DFT-PBEsol gives AlInNbHf (#99) a compression modulus of 128 GPa.
DFT-r2SCAN predicts that RhV$_6$Si (#200) has a compression modulus of 220 GPa.
DFT-PBEsol gives CdAgPdHf (#216) a compression modulus of 142 GPa.
DFT-PBEsol predicts that AgCu5 (R32) has a compression modulus of 155 GPa.
PET-OMAD-S (machine-learned potential) predicts that SrCu5 (F-43m) has a compression modulus of 89 GPa.
DFT-PBEsol gives Y6CoO12 (R-3) a compression modulus of 153 GPa.
DFT-PBEsol gives VTaGe (#139) a compression modulus of 206 GPa.
rev-vdW-DF2 predicts that SnPdSe$_4$ (#12) has a compression modulus of 44 GPa.
SevenNet-l3i5 (machine-learned potential) predicts that TaCsF$_3$ (#221) has a compression modulus of 75 GPa.
PET-OMat-S (machine-learned potential) gives Rh$_3$TiSc$_2$ (#123) a compression modulus of 143 GPa.
MACE-MPA-0 (machine-learned potential) predicts that BaMg2Au (Cmcm) has a compression modulus of 30 GPa.
PET-MAD-S 1.6 (machine-learned potential) gives Bi$_3$Cd$_2$Ca$_2$K$_4$Sb (#42) a compression modulus of 20 GPa.